Simulation summary

In2Al3As3Bi2 (R3m) by HSE06 => average DOS within approximately ±0.2 eV of the Fermi level 0.045 states/eV per atom